Computed values

Within RPBE ΔSCF on r²SCAN+rVV10 geometries, a C atom (bonded to H, 2 C and Sc; one of 10 alike) of intact adsorbed ScCp3 on pristine copper (111) substrate (θ = 1.14 nm⁻²) (remark: not checked against measurements; partly dissociated, with a bond stretched by over 18%; a charge-transfer final state, so the main line may lie higher) is found to have a core-level C 1s binding-energy shift (relative to C bonded to H, 2 C and Sc in gaseous ScCp3, after adding the adsorbate-free surface's work function) of -0.11 eV. Zn-site W with added H close to the a-Al2O3/a-InGaZn4O7 interface (2.7 angstroms inside the InGaZn4O7 (amorphous) from interface 1) was studied in r²SCAN (remark: one site in one model; includes a wider rearrangement of the stack; an unsure charge correction; not checked against measurements), where its passivation reaction energy at the midgap Fermi level of amorphous InGaZn4O7, chemical potential set by H2 molecules (negative if exothermic) equals -1.25 eV.